Calculated properties

Task: estimate the PET-MAD-S 1.6+D3(BJ) (machine-learned potential) result for tetragonal ZnGa₂GeN₄ in I4̄2m, No. 121.
Answer: average κL at 300 K 92.98 W/m-K, lattice thermal conductivity perpendicular to the c axis at 300 K 92.68 W/m-K, lattice thermal conductivity κL along c at 300 K 93.58 W/m-K and directionally averaged lattice thermal conductivity at 300 K without isotope scattering 104.9 W/m-K

Task: estimate the PET-OMat-S+D3(BJ) (machine-learned potential) result for cubic ZnTe (zinc telluride) in F4̄3m, No. 216.
Answer: average κL at 300 K 18.45 W/m-K and directionally averaged lattice thermal conductivity at 300 K without isotope scattering 19.27 W/m-K
Experimentally, ZnTe (F-43m) has a thermal conductivity of 0.18 W/(cm K) (300 K, lattice part).

Task: estimate the PET-MAD-S 1.6 (machine-learned potential) result for CuAu-ordered GaAlAs2 in P-4m2 (at 4 GPa).
Answer: average κL at 300 K 44.01 W/m-K, lattice thermal conductivity perpendicular to the c axis at 300 K 44.74 W/m-K, lattice thermal conductivity κL along c at 300 K 42.57 W/m-K and directionally averaged lattice thermal conductivity at 300 K without isotope scattering 44.72 W/m-K
When Al0.5Ga0.5As (alloy, F-43m) at ambient pressure is measured, the thermal conductivity is 11 W/(m K) (alloy).

Task: estimate the DFT (r2SCAN) result for hexagonal CsZnP in P6₃/mmc, No. 194 (remark: doubtful: two programs disagree under PBEsol).
Answer: average κL at 300 K 4.082 W/m-K, lattice thermal conductivity perpendicular to the c axis at 300 K 5.211 W/m-K, lattice thermal conductivity κL along c at 300 K 1.822 W/m-K and directionally averaged lattice thermal conductivity at 300 K without isotope scattering 4.221 W/m-K

Q: What does DFT (PBEsol) give for zinc-blende beryllium sulfide?
A: The average κL at 300 K is 184.9 W/m-K and the directionally averaged lattice thermal conductivity at 300 K without isotope scattering is 204.8 W/m-K.

Task: estimate the PET-OMAD-S (machine-learned potential) result for trigonal In₅AlSb₆ in P3m1, No. 156.
Answer: average κL at 300 K 6.338 W/m-K, lattice thermal conductivity perpendicular to the c axis at 300 K 6.737 W/m-K, lattice thermal conductivity κL along c at 300 K 5.541 W/m-K and directionally averaged lattice thermal conductivity at 300 K without isotope scattering 6.368 W/m-K

Task: estimate the PET-OMAD-S (machine-learned potential) result for monoclinic CaWO₄ (calcium tungstate) in P2/c, No. 13.
Answer: average κL at 300 K 3.688 W/m-K and directionally averaged lattice thermal conductivity at 300 K without isotope scattering 3.698 W/m-K
Experiment gives CaWO4 (I41/a) a thermal conductivity of 4.6 W/(m K) (single crystal).

Task: estimate the PET-OMat-S (machine-learned potential) result for orthorhombic Mg₃Zn₂O₅ in Immm, No. 71 (under 4 GPa).
Answer: average κL at 300 K 10.61 W/m-K and directionally averaged lattice thermal conductivity at 300 K without isotope scattering 10.82 W/m-K